First-principles data

NbCu7Lu24O48 (P1, No. 1); r²SCAN+U; crystal density 9.30 g/cc; formation energy ΔEcp relative to the most competing phases 51 meV/atom